Simulation summary

r2SCAN+D3(BJ) gives Te substituting for Se in NbSn3S7Se [P3m1] (1 in 4) a length of lattice vector a of 3.613 Å, a unit-cell edge length c of 24.17 Å, an average of the 3 shortest interatomic distances from the doping site of 2.835 Å and a relative change in volume per atom of 0.943 %.